HSE06-D3(BJ) on r2SCAN+rVV10 geometries predicts that the GaS/GaS bilayer at 0° twist with its top layer translated halfway from AbbA BccB to AbbA CaaC registry (under -2% biaxial strain, stacking listed bottom to top, anions in uppercase) (remark: not checked against measurements; sensitive to the layer spacing, which this method didn't relax) has an energy relative to AbbA BccB stacking of 16.79 meV per unit cell.
LDA gives a bilayer of GaSe-type Ga2SSe (S-Ga-Ga-Se from the bottom) on GaSe in AbbA AbbA stacking (sites lettered from the bottom, anions in capitals, strained to a common lattice) (remark: not checked against measurements) an energy relative to AbbA BccB stacking of 58.91 meV per unit cell, an interlayer spacing between the facing atomic planes of 3.778 Å and an electrostatic potential step (vacuum above minus below) of 238.7 mV.